PET-OMat-S (machine-learned potential) run on GaMn2Cr (space group Fm-3m), (001) plane strained biaxially by +2.4% finished: strain energy E_s = 8.706 meV/atom, ⟨σ_∥⟩ (tension positive) = 4.600 GPa
DFT-LDA run on SiTe (space group Cmc21), -3% biaxial strain in the (010) plane, other dimensions held (remark: doubtful: the gap is so narrow that the bands may be crossed or inverted) finished: calculated smallest valence-to-conduction band gap at the same k-point = 0.174 eV
HSE06 hybrid DFT run on MgCd5Te6 (space group P3m1) finished: calculated band gap = 1.73 eV
r2SCAN meta-GGA run on Al2InNiZn2Ti3 (space group Amm2) finished: density of states within about 0.2 eV of the Fermi energy = 0.643 states/eV per atom
DFT (PBEsol) run on B5N4P (space group I-4), uniaxial [001] strain of +1.6% finished: V/N = 7.0 A^3/atom
HSE06 hybrid DFT run on Sb2Al3As5 (space group I-4m2), at 3 GPa finished: V/N = 24.9 A^3/atom
PET-OMat-S (machine-learned potential) run on Sn3Ge2Pb7 (space group Cm) finished: V/N = 38.4 A^3/atom
r2SCAN meta-GGA run on SnBa2S4 (space group Ama2) finished: m_h* (harmonic average over directions) = 0.867 m_0, ω_max(Γ) of the simulation cell = 347.4 cm^-1
HSE06 hybrid DFT run on CuV5 (space group Cmmm) finished: minimum optical phonon frequency ω_min at the Γ point (imaginary modes negative) = 142.1 cm^-1
r2SCAN+D3(BJ) run on ordered GaSe0.5S0.5 (space group R3m), (0001) plane strained biaxially by +2% finished: strain along the (0001) plane normal = -1.289 %
r2SCAN+rVV10 run on PbK2GeBr6 (space group R3), at 3 GPa finished: calculated smallest valence-to-conduction band gap at the same k-point = 2.146 eV
PET-OMAD-S+D3(BJ) (machine-learned potential) run on NOClF4 (space group I4cm), at 3 GPa finished: minimum optical phonon frequency ω_min at the Γ point (imaginary modes negative) = 74.46 cm^-1
AM05 run on ordered Cd0.8Zn0.2Se (space group I-4m2) finished: heat of formation = -0.57 eV atom⁻¹
HISS+SOC run on NaHClBr (space group Cm), (100) plane strained biaxially by +1.5% finished: calculated band gap = 6.21 eV
MS0 run on InMn2AgTe4 (space group I-42m) finished: heat of formation = -0.38 eV atom⁻¹
PET-OMAD-S (machine-learned potential) run on LaSi5 (space group Immm) finished: B_0 = 87 GPa